Calculated properties

According to PBE+D3, sinoite (Si2N2O) has a hole eff. mass (directional harmonic avg.) of 2.377 mₑ.
According to PBEsol, KMgLaH6 (P3m1) has a hole eff. mass (directional harmonic avg.) of 0.985 mₑ.
According to PBE, LaScAl2O6 (Fm-3m, No. 225) has a hole eff. mass (directional harmonic avg.) of 0.715 mₑ.
At the PBE level, ordered In1.5Al0.5O3 (R3, No. 146) (remark: doubtful) shows a hole eff. mass (directional harmonic avg.) of 2.704 mₑ.